Simulation summary

| Formula | Case | Method | Remark | Result |
|---|---|---|---|---|
| unsupported 6-cation-layer Hf0.5Zr0.5O2 (101) slab cleaved from the tetragonal P42/nmc phase | indexed on a 3.6 × 3.6 × 5.2 Å cell, Hf and Zr in alternate planes, bare, doped with 2 La for Hf and 1 O vacancy per 45 Å² cell, dopants in the second cation layer | one-shot HSE06 on r²SCAN+rVV10 orbitals and geometries | not checked against measurements; the doped film is only metastable | solution energy (taking up hexagonal La2O3 and giving off monoclinic HfO2) -0.505 eV per La |
| free-standing (100) slab of polar orthorhombic (Pca21) HfO2 with 6 cation layers | polar axis c, 1×2 cell, bare, doped with 2 La for Hf and 1 O vacancy per 51 Å² cell, dopants in the second cation layer | r²SCAN+rVV10 | not checked against measurements; includes a move of the O vacancy to the surface | solution energy (taking up hexagonal La2O3 and giving off monoclinic HfO2) 0.600 eV per La; change on doping in the vacuum-level step (face near the dopants minus far face) -0.07 eV |
| unsupported 6-cation-layer ZrO2 (101) slab cleaved from the tetragonal P42/nmc phase | indexed on a 3.6 × 3.6 × 5.2 Å cell, bare, doped with 1 La for Zr and 1 interstitial H per 45 Å² cell, dopants in the second cation layer | r²SCAN+rVV10 | not checked against measurements | solution energy (taking up hexagonal La2O3 and H2O and giving off monoclinic ZrO2) -0.056 eV per La; change on doping in the vacuum-level step (face near the dopants minus far face) 0.01 eV |